DFT results

[rev-vdW-DF2] CH3C(O)2CC(C)O/Mo(110) adsorption system (remark: some starts fell apart, so it may be short-lived): shortest bond from adsorbate C to surface Mo = 2.05 Å, shortest bond from adsorbate O to surface Mo = 1.97 Å, longest C-C bond length within the adsorbate = 1.53 Å, longest C-O bond length within the adsorbate = 1.51 Å